LAK run on monoclinic C5FeO5 (#15), at 0.5 gigapascals finished: mean electron mass = 3.42 m_e
r2SCAN+D3(BJ) run on fcc Kr (Fm-3m) finished: mean electron mass = 0.47 m_e; vs lab value: electron mass 0.5 m_e (solid, from Wannier series of methyl iodide impurity, impurity absorption spectra)
HISS run on triclinic C6H8S4 (#1), at 4 gigapascals finished: mean electron mass = 2.81 m_e
DFT-PBEsol run on rhombohedral La4Ti3O12 (#148), (0001) biaxial strain, ε = +1.6% (remark: doubtful) finished: mean electron mass = 2.15 m_e
BEEF-vdW run on La5AgSe8 (I-4) finished: mean electron mass = 1.03 m_e
SOGGA run on CaCu2GeSe4 (I-4) finished: mean electron mass = 0.10 m_e
OFR2 run on tetragonal Si3Ge2Sn (#119) finished: mean electron mass = 0.29 m_e
r2SCAN+D3(BJ) run on C34H44 (P-1), at 1 GPa (remark: doubtful) finished: mean electron mass = 3.57 m_e
SCAN run on cubic Rb3TaTe4 (#217) finished: mean electron mass = 0.82 m_e
DFT-PBEsol run on Y2Si2O7 (Fd-3m), -1% uniaxial strain along [110] (remark: doubtful) finished: mean electron mass = 1.22 m_e
DFT (r2SCAN) run on scheelite-type YVO4, under uniaxial strain of -3% in the [001] direction (remark: doubtful) finished: mean electron mass = 3.28 m_e
PBEsol+U run on Ba2NiF6 (P-3m1) (remark: doubtful) finished: mean electron mass = 4.52 m_e